Computed values

formula; space group; system; method; result
GaN; -; Ga-site Rh, charge -1, spin 3/2, about C3v symmetry, nucleus: Ga with 4 N at 1.95 to 1.97 Å, 5.16 Å from the atom with the most spin; DFT-HSE06; "quadrupole coupling eQVzz/h of ⁶⁹Ga 7.06 MHz; field-gradient asymmetry η 0.00; net spin on the atom (in its Voronoi cell) 0.002 electrons"
β-Ga2O3; C2/m, No. 12; Ca–Si complex (Ca_Ga–Si_Ga), charge +1, spin 1/2, on the Ga site with 4 O at a mean 1.84 Å and the Ga site with 6 O at a mean 2.00 Å, about C1 symmetry, nucleus: Ga with 4 O at 1.81 to 1.91 Å, 1.91 Å from the atom with the most spin; PBEsol on HSE06 geometries; "quadrupole coupling eQVzz/h of ⁶⁹Ga 29.3 MHz; net spin on the atom (in its Voronoi cell) -0.004 electrons"